Computed values

Within r2SCAN, Ti2CSn MAX phase ([11-20], [1-100] shear strain component = +0.75%) is found to have a mean nearest-neighbour distance of 2.341 Å, a minimum distance from Ti to its nearest neighbors of 2.138 Å and a maximum first-shell Ti–neighbour separation r_max of 2.147 Å.
Within PBE, K2Ca2AsBi in P4mm (using the K2Ca2AsSb cell parameters) is found to have a mean nearest-neighbour distance of 3.174 Å and a mean distance between the bismuth site and the 5 closest atoms of 3.240 Å.
Ba2PCl in R-3m (+3% equibiaxial strain in (10-10), other strain components zero) was studied in PBEsol, where its mean nearest-neighbour distance equals 3.216 Å, its minimum distance from Cl to its nearest neighbors equals 3.394 Å and its maximum first-shell Cl–neighbour separation r_max equals 3.461 Å.
Within PBE, Ge3Sn in P-4m2 (+2% equibiaxial strain in (100), other strain components zero) is found to have a mean nearest-neighbour distance of 2.596 Å, a minimum distance from Ge to its nearest neighbors of 2.560 Å and a maximum first-shell Ge–neighbour separation r_max of 2.696 Å.